First-principles data

| Compound | Space group | Case | Functional | Remark | log10 of the vacancy-to-host-atom ratio at which half of the argon is trapped at 100 °C | log10 of the vacancy-to-host-atom ratio at which half of the argon is trapped at 400 °C | log10 of the vacancy-to-host-atom ratio at which half of the argon is trapped at 800 °C |
|---|---|---|---|---|---|---|---|
| ZrSi2 | Cmcm, No. 63 | Ar trapped at a vacancy of Zr | r2SCAN+rVV10 on rescaled r2SCAN geometries | not checked against measurements | -46.4 | -25.6 | -15.9 |
| RhAl | Pm-3m | Ar trapped at a vacancy of Rh | r2SCAN meta-GGA | not checked against measurements; the small cell strains the interstitial, raising its energy | -83.3 | -46.0 | -28.8 |